With detailed balance with unit sticking on optB88-vdW//rev-vdW-DF2, we obtain for adsorbed N2 on Al/Sc-terminated Al3Sc(111) (remark: the same calculation in rev-vdW-DF2 missed its lab check on binding energies) a log10 of the rate constant for desorption in s⁻¹ at 200 °C of 6.1, a log10 of the rate constant for desorption in s⁻¹ at 300 °C of 8.0 and a log10 of the rate constant for desorption in s⁻¹ at 400 °C of 9.3. Calculations on Co(acac)2 adsorbed on Co/Si-terminated CoSi2(110) (acac: acetylacetonate) with detailed balance with unit sticking on r2SCAN+rVV10//rev-vdW-DF2 (remark: the same calculation in rev-vdW-DF2 missed its lab check on binding energies; may be bound too weakly, as this method favours another spin) yield a log10 of the rate constant for desorption in s⁻¹ at 200 °C of -13.3, a log10 of the rate constant for desorption in s⁻¹ at 300 °C of -7.3 and a log10 of the rate constant for desorption in s⁻¹ at 400 °C of -3.2.